{"compound": "Mo₂Ag₂CuAl₃", "space_group": "P4mm", "method": "DFT-r2SCAN", "theoretical energy band gap [eV]": 0.00}
{"compound": "Co4Si", "space_group": "I4/m", "method": "DFT-PBEsol", "ΔEf [eV atom⁻¹]": -0.26}
{"compound": "Fe4RbKSe4", "space_group": "P4/mmm", "system": "1 + 1 superlattice", "method": "SOGGA", "remark": "doubtful: it includes the strain energy of another functional's geometry", "ΔEf [eV atom⁻¹]": -0.46}
{"compound": "Zn2SeS", "space_group": "P-4m2", "system": "1 + 1 superlattice", "method": "PBEsol+D3(BJ)", "hole effective mass (harmonic mean over directions) [m₀]": 0.303}